First-principles data

Formula	Space group	System	Functional	Result
Ba1 K1 O6 Sc2	P4/mmm, no. 123	-	MACE-MPA-0 (machine-learned potential)	ΔE_f -2.5 eV/atom
Ga1 In3 Sb4	I-42m, no. 121	-	LDA	calculated bandgap energy 0.0 eV
Al1 Ga3 P3 Sb1	Amm2, no. 38	-	PET-OMAD-S (machine-learned potential)	ΔE_f -0.3 eV/atom
Hg2 Se4 Te1 Zn3	R3m, no. 160	(0001)-plane biaxial strain: -1%	HSE	V/N 26 Å3/atom